gaseous VCl3(NEt2)⁻, triplet, anion of: trichloro(diethylamido)vanadium
functional: r2SCAN-D4//ωB97X-D3(BJ)
remark: the singlet is spin-contaminated, so the true gap is probably about twice this
electronic energy of the singlet relative to the triplet: 0.61 eV

gaseous CoCp(vtms), name: (cyclopentadienyl)(vinyltrimethylsilane)cobalt
functional: PBE0-D3(BJ)//ωB97X-D3(BJ)
remark: the singlet is spin-contaminated, so the true gap is probably about twice this
electronic energy of the singlet relative to the triplet: 0.53 eV

gaseous MoCl5(thf)⁻, triplet, anion of: pentachloro(tetrahydrofuran)molybdenum
functional: B2GP-PLYP-D3(BJ)//ωB97X-D3(BJ)
remark: the singlet is spin-contaminated, so the true gap is probably about twice this
electronic energy of the singlet relative to the triplet: 0.37 eV